* TaNbPd (100) surface [P4/nmm], thickness t = 4.9 Å: HSEsol+SOC work function 3.96 eV
* CuSe₂ (11-20) surface [P6₃/mmc], thickness t = 9.5 Å: r2SCAN+rVV10 work function 5.28 eV
* La₂NiAgZn (001) surface [P2₁/m], thickness t = 6.9 Å: PBEsol work function 3.07 eV
* SnWMoS₆, neutral sulfur vacancy (next to 1 Mo and 2 Sn) in a sheet, 27-atom host supercell: r2SCAN (remark: doubtful) work function 5.25 eV
* CaRh₂B₂ (010) surface [Fddd], thickness t = 9.2 Å: r2SCAN+SOC work function 4.22 eV
* TaMoS3Se [Cm], sheet, 1 layer: HISS (remark: doubtful) work function 6.12 eV
* Pd₄Au₃Sn (100) surface [I4/mmm], thickness t = 8.4 Å: HSE06 work function 4.95 eV
* SrMg₂Ag₂Sn₂ (10-10) surface [R-3m], thickness t = 4.1 Å: PBEsol work function 3.61 eV
* Pb₄SSeTe₂ (010) surface [C2/m], thickness t = 6.6 Å: LDA work function 4.43 eV
* L12 TaRh₃ (111) surface, thickness t = 11.1 Å: r2SCAN+SOC work function 4.96 eV
* LaNi₂BiSb (100) surface [P4/nmm], thickness t = 6.8 Å: PBEsol work function 3.96 eV
* Ti₂W₃ (0001) surface [R-3m], thickness t = 9.1 Å: PBEsol work function 3.55 eV
* BaCaAu₂ (110) surface [P4/mmm], thickness t = 10.6 Å: HSE06 work function 2.54 eV
* Nb₂Te₃ (100) surface [C2/m], thickness t = 6.2 Å: LDA work function 4.75 eV
* Ta4WCr [P4/mmm], (110) surface, 4.5 Å film: PBEsol work function 4.63 eV
* UReB₄ (010) surface [Cmmm], thickness t = 13.9 Å: N12 work function 2.84 eV
* LaRu₂GeP (100) surface [I4mm], thickness t = 6.2 Å: r2SCAN+SOC work function 4.00 eV
* BaAuAgGe₂ (100) surface [I-4m2], thickness t = 6.9 Å: HSE06 work function 3.66 eV
* ScZnIn₂, (001)-cut slab, ~7 Å thick ({0001} of the parent hexagonal lattice), outermost In replaced by Ga: WC work function 3.80 eV
* MgSc₂Zn (110) surface [Fm-3m], thickness t = 7.3 Å: PBEsol work function 3.96 eV
* TiMo2S5Se, I substituting for S (site 1 of 5) in a sheet, 1 in 15: rMS-RPBEl (remark: doubtful) work function 5.31 eV
* Sc2MnFeCGe2 [Cm], (010) surface, 5.5 Å film: r2SCAN (remark: doubtful) work function 4.10 eV
* LaPt₂Zn₂ (100) surface [I4/mmm], thickness t = 6.0 Å: HISS (remark: doubtful) work function 3.78 eV
* IrCo₂Ni, (11-20)-cut slab, slab thickness of about 8 Å: TM work function 4.67 eV